{"formula": "Ta2WCu", "sg": "P4/mmm", "xc": "PET-OMat-S (machine-learned potential)", "formation energy [eV per atom]": 0.0}
{"formula": "Ir3V2Zn", "sg": "P4/mmm", "xc": "HSE06", "remark": "doubtful: it includes the strain energy of another functional's geometry", "formation energy [eV per atom]": -0.5}
{"formula": "I6Rb2Re", "sg": "Fm-3m", "xc": "PBEsol", "remark": "not the ground state", "formation energy [eV per atom]": -0.8}
{"formula": "AsC2Hf4Se", "sg": "P-6m2", "xc": "rev-vdW-DF2", "remark": "doubtful: it includes the strain energy of another functional's geometry", "formation energy [eV per atom]": -1.2}
{"formula": "NbTi5", "sg": "Amm2", "xc": "vdW-DF2", "remark": "doubtful: it includes the strain energy of another functional's geometry", "formation energy [eV per atom]": 0.1}
{"formula": "CdHgMg2S3Se", "sg": "Amm2", "xc": "optB88-vdW", "remark": "doubtful: it includes the strain energy of another functional's geometry", "formation energy [eV per atom]": -1.1}
{"formula": "Al4AsGaSb4", "sg": "R3m", "xc": "PET-OMat-S (machine-learned potential)", "formation energy [eV per atom]": -0.2}
{"formula": "ClErH", "sg": "R-3m", "case": "two-dimensional (2D) nanosheet, 1 layer", "xc": "r2SCAN+D3(BJ)", "formation energy [eV per atom]": -1.8}
{"formula": "HfPdCu", "sg": "I4mm", "xc": "r2SCAN+SOC", "remark": "doubtful: it includes the strain energy of another functional's geometry", "formation energy [eV per atom]": -0.5}
{"formula": "Gd3O12Sc4Y", "sg": "Pm", "xc": "HSE06", "formation energy [eV per atom]": -3.7}
{"formula": "AlGaNP", "sg": "Pmc21", "xc": "HSE06", "formation energy [eV per atom]": -0.6}
{"formula": "CoNiAl3", "sg": "Imm2", "xc": "LDA", "remark": "doubtful: it includes the strain energy of another functional's geometry", "formation energy [eV per atom]": -0.3}
{"formula": "Hg2In3Li3S5Se3", "sg": "P1", "xc": "vdW-DF2", "formation energy [eV per atom]": -1.0}
{"formula": "HfS2Te2Zr", "sg": "Cm", "case": "two-dimensional (2D) nanosheet, 1 layer", "xc": "LDA", "remark": "doubtful: it includes the strain energy of another functional's geometry", "formation energy [eV per atom]": -1.2}
{"formula": "Zr8Al3In", "sg": "Imm2", "xc": "r2SCAN+SOC", "remark": "doubtful: it includes the strain energy of another functional's geometry", "formation energy [eV per atom]": -0.4}
{"formula": "As2AuPd4Sn", "sg": "Immm", "xc": "rev-vdW-DF2", "remark": "doubtful: it includes the strain energy of another functional's geometry", "formation energy [eV per atom]": -0.2}
{"formula": "MoNbW2", "sg": "F-43m", "xc": "MACE-MPA-0 (machine-learned potential)", "formation energy [eV per atom]": -0.1}
{"formula": "AlLaPt4Zn2", "sg": "R-3m", "xc": "r2SCAN", "formation energy [eV per atom]": -0.9}
{"formula": "FeO3Pt", "sg": "Cmmm", "xc": "r2SCAN", "formation energy [eV per atom]": -0.9}
{"formula": "AlPt5", "sg": "P4/mmm", "xc": "rev-vdW-DF2", "remark": "doubtful: it includes the strain energy of another functional's geometry", "formation energy [eV per atom]": -0.4}
{"formula": "Nb2TiGe2", "sg": "P4/mbm", "xc": "MS1", "remark": "doubtful: it includes the strain energy of another functional's geometry", "formation energy [eV per atom]": -0.6}
{"formula": "Pb4S2SeSn2Te3", "sg": "Amm2", "xc": "PBEsol", "formation energy [eV per atom]": -0.4}
{"formula": "SrRu2O6", "sg": "P-31m", "xc": "r2SCAN", "formation energy [eV per atom]": -1.6}
{"formula": "Y2PdAuAl4", "sg": "Amm2", "xc": "SCAN+rVV10", "remark": "doubtful: it includes the strain energy of another functional's geometry", "formation energy [eV per atom]": -0.9}